Computed values

tetragonal intermetallic Mg3WRh4 [I4/mmm, tetragonal], neutral Rh-on-W antisite, 32-atom cell, from the pure elements
functional: r²SCAN
formation energy: 0.9 eV

orthorhombic intermetallic PtPdAg14 [Amm2, orthorhombic], neutral Pt-on-Ag antisite (site 5 of 7), 32-atom cell, from the pure elements
functional: rMS-RPBEl
remark: doubtful: it includes the strain energy of another functional's geometry
formation energy: 0.1 eV

Hf3TaNi2 [Fmm2], neutral Hf vacancy (next to 7 Hf, 4 Ni and 4 Ta), 36-atom cell, from the pure elements
functional: MACE-MPA-0 (machine-learned potential)
formation energy: 2.3 eV

PdSi3P4 [I-42m], neutral P-on-Si antisite (site 1 of 2), 32-atom cell, from the pure elements
functional: SevenNet-0 (machine-learned potential)
formation energy: 0.6 eV

W2Rh3Zn [P4/mmm], neutral Zn-on-Rh antisite (next to 4 Rh, 4 W and 4 Zn), 24-atom cell, from the pure elements
functional: r²SCAN
formation energy: 0.8 eV

rhombohedral intermetallic Sc4AgZnGa2 [R-3m, rhombohedral], neutral Sc monovacancy (8-fold site), 32-atom cell, from the pure elements
functional: GGA-PBEsol
formation energy: 2.1 eV

monoclinic Hf6Ta2C5N3 [Pm, monoclinic], neutral Hf monovacancy (site 6 of 6), 32-atom cell, from the pure elements
functional: PET-OMAD-S (machine-learned potential)
formation energy: 6.6 eV

monoclinic intermetallic NbPt7 [C2/m, monoclinic], neutral Nb-on-Pt antisite (next to 12 Pt), 32-atom cell, Pt-rich
functional: SevenNet-0 (machine-learned potential)
formation energy: 0.6 eV

rhombohedral intermetallic AgAl6 [R-3m, rhombohedral], neutral Al self-interstitial, 28-atom cell, Ag-rich
functional: GGA-PBEsol
formation energy: 3.6 eV

rhombohedral Ba2PrSbO6 [R-3, rhombohedral], neutral Pr monovacancy, 40-atom cell, from the pure elements
functional: GGA-PBEsol
remark: doubtful
formation energy: 5.4 eV

tetragonal intermetallic Ti4Pd5Zn [P4/mmm, tetragonal], neutral Ti monovacancy (site 2 of 2), 40-atom cell, from the pure elements
functional: r2SCAN+SOC
remark: doubtful: it includes the strain energy of another functional's geometry
formation energy: 1.8 eV

orthorhombic intermetallic MgZn6Ga2 [Immm, orthorhombic], neutral Ga monovacancy, 27-atom cell, from the pure elements
functional: r²SCAN
formation energy: -0.1 eV